Simulation summary

crystal & space group & functional & absorption of a small sphere in water (400 to 700 nm) [μm²/μm³] & absorption of a small sphere in water (700 to 1350 nm) [μm²/μm³] \\
\hline
Zr3Rh4Cu & Pmmm & r2SCAN & 9.6 & 4.7 \\
tetragonal ordered In0.5Ga0.5S & I4/mcm, #140 & r2SCAN & 8.6 & 4.0 \\
tetragonal intermetallic ScMg2Pd5 & I4/mmm, #139 & r2SCAN & 14 & 6.4 \\
Hf2TiPtN & P4/mmm & r2SCAN & 15 & 5.0 \\